DFT results

r²SCAN+rVV10 run on W3MoSe4S4 (P3m1) finished: atomic volume = 19.3 Å³/atom
r2SCAN run on Cr-Fe compound Cr₄Fe₅ (I4/mmm) finished: atomic volume = 11.4 Å³/atom
r²SCAN+rVV10 run on Tl₂HgPuS₄ (thallium mercury plutonium sulfide) (P2/m) finished: atomic volume = 25.2 Å³/atom
r2SCAN run on Li4Y3ScS8 (R-3m) finished: atomic volume = 19.8 Å³/atom